Calculated properties

At the DFT-r2SCAN level, the (100) surface of BeTe (No. 216) (outermost layer a half-occupied layer of Be, subsurface Te, from the bulk band edges) shows an electron affinity χ of 2.82 eV.